Simulation summary

At the DFT-PBE level, Na2Si2O5 (sodium disilicate) (P4/mmm) (remark: doubtful) shows a harmonic mean of the directional hole effective masses of 1.179 m_0.